| formula | theory | O-H bond length in the transition state (breaking bond) [Å] | transition-state imaginary-mode wavenumber with immobile slab atoms, sign dropped [cm^-1] | q$_{Bader}$(ads) at the TS [e] | change in forward activation energy on including zero-point energy [eV] |
|---|---|---|---|---|---|
| CH$_2$OH* dissociation to HCHO* + H* over Si-terminated HfSi(210) (lattice constants b < c < a) | rev-vdW-DF2 | 1.33 | 1208 | -0.86 | -0.20 |